Simulation summary

Within LAK on r²SCAN geometries, a Ga atom (bonded to 4 O; 3.66 Å from the defect) at an O vacancy holding two H (charge +2; as one H on metal and a hydroxyl; the missing O was bonded to 3 Ga; nearest metals Ga at 1.8 Å, Ga at 2.1 Å, Ga at 2.1 Å, Ga at 3.1 Å and Ga at 3.6 Å) in amorphous In-Ga-O with In:Ga = 1:5 (remark: such values missed their lab check; a learned potential made the glass) is found to have a quadrupole coupling C_Q of ⁷¹Ga of 20.3 MHz.
the reaction Cu(hfac)(vtms)(g) + 1/2 HCOOH(g) → Cu(s) + Hhfac(g) + vtms(g) + 1/2 CO2(g) (Hhfac: hexafluoroacetylacetone (enol), hfac: hexafluoroacetylacetonate, vtms: vinyltrimethylsilane, SiC5H12) was studied in rev-vdW-DF2 (remark: this method missed its lab check, putting depositions too far uphill), where its electronic reaction energy equals -0.02 eV, its reaction free energy with each gas at 1 bar (200 °C) equals -0.89 eV, its reaction free energy with each gas at 1 bar (300 °C) equals -1.06 eV and its reaction free energy with each gas at 1 bar (400 °C) equals -1.23 eV.
An O atom (bonded to 3 In and 1 Ga at 1.89 to 2.27 Å) in amorphous In-Ga-Zn oxide (In:Ga:Zn = 3:1:1) (defect-free, quenched sample 5) was studied in r²SCAN with semicore states (remark: such values missed their lab check; a learned potential made the glass; the sign means little, as η is near 1), where its quadrupole coupling C_Q of ¹⁷O equals -3.20 MHz.
Within r²SCAN, an O atom (bonded to 3 Ga; 3.14 Å from the defect) at an O vacancy holding two H (charge 0; as two H on metals; the missing O was bonded to 3 Ga; nearest metals Ga at 1.7 Å, Ga at 2.1 Å, Ga at 2.9 Å, Ga at 3.2 Å and Ga at 3.5 Å) in Ga<sub>2</sub>O<sub>3</sub> (amorphous) (remark: not checked against measurements; a learned potential made the glass; with the core hole its sign may differ) is found to have an initial-state O 1s binding-energy shift (relative to its element's mean in the defect-free film) of -0.51 eV and an initial-state O 1s binding-energy shift (relative to the same atom without the defect) of 0.22 eV.
Within rev-vdW-DF2//r²SCAN+rVV10, the etch step *Si + *NH2 + HBr(g) → *Si-Br + NH3(g) (HBr turning NH2 into NH3; once the site has reacted with 2 HBr) on bare β-Si3N4(0001) (1.50 nm² cell) (remark: not checked against measurements; a ligand bridges two atoms, which the equation doesn't show; includes a rearrangement after desorption; the surface is metastable, as it has a lower form) is found to have a desorption energy of the gaseous product of 1.79 eV.
An In atom (with a share of the trapped electrons; neighbours O at 2.12, 2.15, 2.21 and 2.23 Å; nearest metal In at 2.74 Å; 3.24 Å from the defect) at interstitial H (charge -1; as a hydroxyl; nearest metals Ga at 2.3 Å, Zn at 2.5 Å, Zn at 3.0 Å, In at 3.2 Å and Zn at 3.4 Å) in amorphous indium gallium zinc oxide with an atomic ratio of In:Ga:Zn = 1:3:2 was studied in r²SCAN (remark: not checked against measurements; a learned potential made the glass; metals trap two of the electrons, and in HSE06 such forms are almost never as stable as charge +1; without the cell's charged background, about 0.2 eV higher per unit of positive charge; with the core hole its sign may differ), where its initial-state In 1s binding-energy shift (relative to its element's mean in the defect-free film) equals -0.06 eV and its initial-state In 1s binding-energy shift (relative to the same atom without the defect) equals -0.21 eV.
perovskite-type CaTiO<sub>3</sub> in which barium replaces 6 of the calcium atoms and zirconium replaces 6 of the titanium atoms in 8 formula units (disorder modeled by one quasirandom supercell at zero stress) was studied in HSE06 on r²SCAN+rVV10 geometries (remark: not checked against measurements; the perovskite cell's tilts and polarity may come from its cation order), where its energy relative to 0.25 perovskite CaTiO3 + 0.75 perovskite BaZrO3 equals 210.8 meV per formula unit.
HCl-induced splitting of Al(NH<sub>2</sub>)<sub>2</sub>(NH<sub>3</sub>)-NHAl(NH<sub>2</sub>)<sub>2</sub>(NH<sub>3</sub>) (AlN model cluster) at its Al–N bond under aqueous conditions (3 extra explicit H2O, [preassociated etchant] = 1 M, direct route, no adduct) was studied in LC-ωPBE-D3(BJ)/SMD//B3LYP-D4 (remark: this method missed its lab check; the metal has fewer neighbors than in many solids, so may react far more easily than its film; the metal may hold too few waters; ωB97M-V's barriers on metals are below measured ones; forms with a further bridge, which can be much lower, were left out), where its Gibbs energy barrier at 25 °C (largest rise from the reactants or any minimum reached first) equals 105.6 kJ/mol and its log10 of the Eyring rate per bond in s⁻¹ (25 °C, 1 mol/L of preassociated etchant) equals -5.7.
The reaction Si-O + HF → Si-F + H-O of one molecule with one Si-O bond in amorphous La2Si2O7 (at one 1.66 Å bond picked as typical, with the attacked Si bonded to 4 O, and the leaving O to 2 Si at an angle of 118° to the bond) was studied in rev-vdW-DF2 on r²SCAN+rVV10 geometries (remark: barely checked against measurements; a learned potential made the glass; other bonds change too; probably about 0.2 eV too low, to judge by coupled cluster on molecules; the search is unsure in glasses with a metal; the highest of 2 saddles; includes the molecule's move from another atom, where it may react more easily; the attacked bond doesn't fully break), where its activation barrier (from the molecule's lowest state beside the bond) equals 0.43 eV.
Within PBEsol ΔSCF on r²SCAN+rVV10 geometries, an N atom (in C8H25N4Zr; bonded to 2 C and Zr; one of 3 alike) of reacted Zr(NMe2)4 (turned into C8H25N4Zr (with H from the slab, on O)) on Si<sub>0.5</sub>Ge<sub>0.5</sub>(100) surface with OH bound to the Si atom and H to the Ge atom of each dimer, on alternating sides of the row (coverage 0.82 × 10¹⁴ cm⁻²) (remark: not checked against measurements; one random arrangement of the alloy; other products may be lower) is found to have a core-level N 1s binding-energy shift (relative to N bonded to 2 C and Zr in gaseous Zr(NMe2)4) of -0.77 eV.
An O atom (neighbours Zn at 1.82 Å (which has 3 O), Zn at 1.86 Å (4 O), Zn at 1.97 Å (4 O); 3.28 Å from the defect) at an O vacancy (charge 0; the missing O was bonded to 2 Ga and 2 Zn; nearest metals Ga at 1.4 Å, Ga at 1.6 Å, Zn at 2.3 Å, Zn at 2.8 Å and Zn at 2.9 Å) in amorphous Ga-Zn-O with Ga:Zn = 1:1 (broadening = 1 eV, energy calibrated to expt. ZnO peak) was studied in LAK with a full core hole on r²SCAN geometries (remark: such values missed their lab check; a learned potential made the glass), where its onset of the O K-edge absorption (where the cross-section reaches 0.25 Mb) equals 531.15 eV, its centroid of the O K-edge absorption (over 528 to 548 eV) equals 538.61 eV, its peak energy of the O K-edge absorption (1st of 2 peaks) equals 536.9 eV and its peak energy of the O K-edge absorption (2nd of 2 peaks) equals 545.1 eV.
The etch step H(g) → H (on the site's neighbour Si), with none of the surface's bonds parted (the first reaction of H• near the Ge-Si back bond of (*Si)GeH2(OH)) on H-terminated Si(111) (one H per surface Si atom) (cell area 1.15 nm²) was studied in r²SCAN+rVV10, where its length of the new Si-H bond in the product equals 1.58 Å.
the reaction SiH3Cl* → SiH2Cl* + H* on Ni/Si-terminated NiSi(111) precovered with 1.9 acac per nm² (1.54 nm² cell, acac: acetylacetonate) was studied in harmonic transition-state theory on rev-vdW-DF2 (remark: this method missed its lab check on clean surfaces' barriers; getting through the layer probably has a higher barrier), where its log10 of the forward rate constant in s⁻¹ (200 °C) equals 11.9, its log10 of the forward rate constant in s⁻¹ (300 °C) equals 12.0, its log10 of the forward rate constant in s⁻¹ (400 °C) equals 12.0, its log10 of the backward rate constant in s⁻¹ (300 °C, per site at unit coverages) equals 4.8 and its log10 of the reaction probability per collision from the gas (300 °C, if the layer doesn't block it) equals -0.2.
Within r²SCAN ΔSCF on r²SCAN+rVV10 geometries, a surface O atom (bonded to H and 2 Ti, and to Ti of the adsorbate; 1.2 Å below the adsorbate-free surface's top heavy atom) beside the adsorbed product of the step O-Ti(OEt)3* + H2O → O-Ti(OH)(OEt)2* + EtOH (earlier: Ti(OEt)4 monomer binds at O-H and loses OEt as EtOH) on hydroxylated anatase TiO<sub>2</sub>(001) slab with 4.7 terminally bound OH per nm² of surface (coverage 0.78 × 10¹⁴ cm⁻²) (remark: its lab check passed, but had no case like this; the real surface's full reconstruction is left out; the product may have lower forms) is found to have a core-level O 1s binding energy (from the vacuum level of the adsorbate-free surface, calibrated to one measured line) of 536.98 eV, a core-level O 1s binding-energy shift (relative to the substrate's own line) of 1.33 eV, an initial-state part of the O 1s shift (relative to the substrate's own line) of 0.19 eV and a final-state (screening) part of the O 1s shift (relative to the substrate's own line) of 1.14 eV.
Within PW6B95-D3(BJ)//ωB97X-D3(BJ), the gas-phase abstraction Ru(acac)3 + OH → Ru(CH3C(O)CHC(CH2)O)(acac)2 + H2O (acac: acetylacetonate) (remark: the same calculation in ωB97M-V missed its lab check on transition metals' reaction enthalpies) is found to have a reaction enthalpy at 298 K of -107.3 kJ/mol.
Within transition-state theory on HSE06-D3(BJ)//r²SCAN+rVV10, the ligand transfer F* + SOCl2 → Cl* + SOFCl, which hands Cl to a top Al atom (originally bonded to 5 F) on α-AlF<sub>3</sub>(01-12) at its fivefold-coordinated site (1.92 nm² supercell) (remark: r2SCAN+rVV10 missed its lab check on barriers; a higher saddle may lie on the way; a lower path may exist; the barrier may be largely the molecule's release from another site) is found to have a log10 of the rate of crossing the barrier in s⁻¹ (from the gas at 1 Torr, per free site, 350 °C) of -2.2, a log10 of the rate constant of crossing the barrier in s⁻¹ (from the adsorbed state, 150 °C) of -7.5, a log10 of the rate constant of crossing the barrier in s⁻¹ (from the adsorbed state, 250 °C) of -3.5 and a log10 of the rate constant of crossing the barrier in s⁻¹ (from the adsorbed state, 350 °C) of -0.8.
An O atom (bonded to 2 In and 1 Ga; 3.08 Å from the defect) at an O vacancy with one H 3.6 Å away (charge -1; as H on metal; the missing O was bonded to 1 In and 2 Ga; the metals nearest to the vacant site are In at 1.5 Å, Ga at 1.7 Å, In at 2.5 Å, Ga at 3.0 Å and Ga at 3.3 Å) in amorphous In-Ga oxide (In:Ga = 1:2) was studied in r²SCAN (remark: not checked against measurements; a learned potential made the glass; metals trap two of the electrons, and in HSE06 such forms are almost never as stable as charge +1; without the cell's charged background, about 0.2 eV higher per unit of positive charge; with the core hole its sign may differ), where its initial-state O 1s binding-energy shift (relative to its element's mean in the defect-free film) equals -0.56 eV and its initial-state O 1s binding-energy shift (relative to the same atom without the defect) equals -0.39 eV.
an O vacancy near the interface of orthorhombic HfO2(100) on amorphous SiO2 (3.0 Å into the orthorhombic HfO2 from interface 2, at a site bonded to 4 Hf) was studied in HISS (remark: one site in one model; the defect moves or rebonds away from this site; a nearby site is lower; a lower state of another sort isn't counted; the same calculation in HSE06 missed its lab check), where its transition level above valence band of orthorhombic HfO2 (+2/0) equals 5.00 eV.
Within r²SCAN+rVV10, the band of the bend of CH bonded to two C and Ir (the 5th highest in wavenumber of 5 such; 3 modes per cell) at the reacting site after the step RuCp2 → Ru(C5H5)* + C5H5* on bare Ir(111) (1.0 nm² cell) (remark: such values missed their lab check in r2SCAN+rVV10; the product may have lower forms) is found to have a harmonic wavenumber of the band's lowest mode of 831 cm-1 and a harmonic wavenumber of the band's highest mode of 860 cm-1.
Within r²SCAN, a Zn atom (bonded to 4 O; 3.74 Å from the defect) at an O vacancy with one H 2.3 Å away (charge +1; as H on metal; the missing O was bonded to 1 In, 1 Ga and 1 Zn; the metals nearest to the vacant site are In at 2.1 Å, Zn at 2.4 Å, Ga at 3.3 Å, In at 3.5 Å and Zn at 3.7 Å) in amorphous InGaZnO4 of low density (5.24 g/cm³) (remark: such values missed their lab check; a learned potential made the glass; includes a lasting rearrangement of the glass; the sign means little, as η is near 1) is found to have a quadrupole coupling C_Q of ⁶⁷Zn of 18.0 MHz and a field-gradient asymmetry η of 0.98.
Within r²SCAN, the Au interstitial (Au<sub>i</sub>) in theta-alumina (lowest-energy state along the hop path) (remark: a rival form or path lies close; not checked against measurements) is found to have a lowest principal value of the elastic dipole (positive if it expands the crystal) (charge +1, Fermi level at the valence band top) of 18.2 eV, a middle principal value of the elastic dipole (positive if it expands the crystal) (charge +1, Fermi level at the valence band top) of 25.5 eV and a highest principal value of the elastic dipole (positive if it expands the crystal) (charge +1, Fermi level at the valence band top) of 32.3 eV.
The ligand transfer F* + Al(C2H5)3 → C2H5* + AlF(C2H5)2, which hands C2H5 to a top In atom (originally bonded to 6 F) on InF<sub>3</sub>(01-12) (1.17 nm² supercell) was studied in RPBE//r²SCAN+rVV10 (remark: not checked against measurements), where its energy of the most strongly bound state found (relative to the separated reactants) equals -1.85 eV and its reaction energy (from the most strongly bound state found to the separated products) equals 1.15 eV.
ferroelectric t-PbTiO<sub>3</sub>(001) (P4mm) between (001)-oriented platinum plates with no voltage across them (17 cation planes thick, ending in TiO2, fcc Pt strained to fit the film, abrupt single-domain model, with Al in place of all the outermost cations at its top interface, polarized toward the top interface, reached by spontaneous reversal from the opposite polarity) was studied in r²SCAN+rVV10 (remark: not checked against measurements; carriers spilled into the film in r2SCAN+rVV10, so barriers and fields reflect a pinned band edge, not the interface), where its shift of the top interface's electron barrier from the stoichiometric interface's (with the stoichiometric capacitor polarized the opposite way) equals -0.91 eV.
the reaction Rh(CH3C(O)CHC(CH2)O)(acac)2* → Rh(acac)2* + CH3C(O)CHC(CH2)O* on Rh(111) precovered with 23.5 B per nm² (1.57 nm² cell, acac: acetylacetonate) was studied in optB88-vdW//rev-vdW-DF2 (remark: the same calculation in rev-vdW-DF2 missed its lab check on clean surfaces' barriers; the layer has a lower arrangement that the search missed; the surface itself rearranges; counts from the reactant's rearranged layer; the search may have missed a lower arrangement of the layer; it binds differently on the clean surface; the clean surface's cell may differ in width), where its energy of the transition state less that on the clean surface, both relative to the gas equals -1.40 eV.
Within HSE06, N on O's site near the interface of amorphous HfO2 on amorphous InGaZn4O7 (0.8 Å into the amorphous InGaZn4O7 from interface 2, at a site bonded to 1 Hf + 1 In + 2 Zn) (remark: one site in one model; includes a wider rearrangement of the stack; not converged with the cell's size; this method missed its lab check; includes rebonding) is found to have a vertical level above valence band of amorphous InGaZn4O7 (charge +5 to +4) of 2.78 eV, a relaxation energy after the vertical transition (charge +5 to +4) of 1.54 eV, a vertical level above valence band of amorphous InGaZn4O7 (charge +4 to +5) of 0.22 eV, a relaxation energy after the vertical transition (charge +4 to +5) of 1.03 eV and a mass-weighted displacement ΔQ between the charge states (+5/+4) of 19.5 amu^½ Å.
A Sc–vacancy defect pair (Sc<sub>Hf</sub>–V<sub>O</sub>) in ordered Hf<sub>0.5</sub>Zr<sub>0.5</sub>O<sub>2</sub> (Pc) (2Hf+2Zr-coordinated O site (mean 2.19 Å), net spin polarization 1 μB in the 0 charge state and 0 μB in the -1 charge state, 0 state taken in its metastable configuration) was studied in r²SCAN (remark: the host also self-traps holes; such energies were too low in their lab check), where its vertical emission energy if radiative (hole capture at charge -1) equals 2.45 eV and its vertical photoionization energy (hole release from charge 0) equals 4.12 eV.
Within HSE06-D3(BJ)//r²SCAN+rVV10 with a CCSD(T) cluster correction, the etch step (*O)SiF3 + CF3(g) → *O• + SiF3(CF3)(g) (CF3• breaking the last Si-O back bond, from the Si side; once the site has reacted with 2 HF) on F-covered amorphous SiO<sub>2</sub> (4.1 F atoms/nm²) (bonded neighbors of one Si in the initial state: F (1.56 Å), F (1.57 Å), F (1.57 Å), O (1.60 Å), lateral cell area 1.45 nm²) (remark: this method missed its lab check on barriers; a lower path may exist; one patch of a glass that a learned potential made; one site of one small amorphous model; semilocal DFT tends to lower or remove radicals' barriers; the surface is metastable, as it has a lower form) is found to have an activation barrier (from the adsorbed state) of 3.64 eV and a transition-state energy (relative to the separated reactants) of 3.51 eV.
Within PBEsol on rescaled r²SCAN geometries, the H interstitial (H<sub>i</sub>) in pentatitanium trisilicide (P6<sub>3</sub>/mcm) (p(H<sub>2</sub>) = 1 bar, compound formation neglected) (remark: not checked against measurements; beyond the dilute limit, so only a formal value) is found to have a log10 of the solubility in H atoms per host atom (100 °C) of 6.5, a log10 of the solubility in H atoms per host atom (400 °C) of 1.8 and a log10 of the solubility in H atoms per host atom (800 °C) of -0.4.
Mo migration by the vacancy mechanism in Ni2Si (Pnma) (on Ni's site, paired with a vacancy of Ni, axes b < a < c, rich limits set by the pure elements or spontaneous vacancies, ignoring other compounds) was studied in r²SCAN (remark: this method missed its lab check; diffusion in real samples may be far faster), where its activation energy of diffusion with equilibrium vacancies (Ni-rich) equals 2.85 eV and its activation energy of diffusion with equilibrium vacancies (Si-rich) equals 2.06 eV.
Within r²SCAN+rVV10 on rev-vdW-DF2 geometries, an ordered monolayer of the phosphonic acid C11H25O4P (R-PO(OH)2 → RPO3H* + ½ H2, R = 11-hydroxyundecyl) on bare Au(111) surface (coverage 4.58 molecules nm⁻², 1 per surface cell) (remark: not checked against measurements; without the herringbone reconstruction) is found to have a reaction energy per molecule (from the uncoated surface and the gas, negative if favourable) of -1.58 eV and a work function of the uncoated surface of 5.25 eV.
Within LAK on r²SCAN geometries, an In atom (bonded to 5 O and 1 H; to 6 O without the defect; 1.96 Å from the defect) at an O vacancy with one H 3.3 Å away (charge -1; as H on metal; the missing O was bonded to 3 In; the metals nearest to the vacant site are In at 1.4 Å, In at 1.9 Å, In at 2.3 Å, In at 3.1 Å and In at 3.8 Å) in In<sub>2</sub>O<sub>3</sub> (amorphous) (remark: such values missed their lab check, which had only other elements; a learned potential made the glass; metals trap two of the electrons, and in HSE06 such forms are almost never as stable as charge +1) is found to have a quadrupole coupling C_Q of ¹¹⁵In of 290 MHz.
An O atom (bonded to 1 In and 3 Zn; 3.17 Å from the defect) at an O vacancy (charge 0; the missing O was bonded to 1 In and 3 Zn; nearest metals In at 1.9 Å, Zn at 2.0 Å, Zn at 2.3 Å, Zn at 2.4 Å and In at 2.9 Å) in amorphous In-Zn-O with In:Zn = 1:1 was studied in HSE06 on r²SCAN geometries (remark: such values missed their lab check; a learned potential made the glass; it may ionize in a larger cell), where its quadrupole coupling C_Q of ¹⁷O equals -1.78 MHz.